{"formula": "cubic Li3Zn", "sg": "Fm-3m", "xc": "PBE+SOC", "N(E) within ~0.2 eV of E_F [states/eV per atom]": 0.458, "⟨v_F⟩ [10⁵ m/s]": 7.426}